DFT results

| Crystal | Space group | Theory | Result |
|---|---|---|---|
| trigonal Pb2SSe | No. 156 | DFT (PBE) | density 6.214 g/cm³; mean distance to the nearest neighbour 2.905 Å; lattice constant a 5.112 Å; lattice constant c 6.205 Å; mean distance from the Pb site to its 4 nearest neighbours 2.949 Å |
| Pb3ZrTi2O9 | P4/mmm | HSEsol | calculated band gap 2.86 eV |